Simulation summary

HSE gives substitutional Sc on the Ga site (ScGa) in gallium aluminum arsenide Ga7AlAs8 [F-43m, No. 216] (an ordered alloy, on the 24g site with 4 As neighbours at a mean 2.46 Å) a closest scandium–arsenic distance, charge state 0 of 2.58 angstrom and an off-center distance of the Sc dopant, charge state 0 of 0.07 angstrom.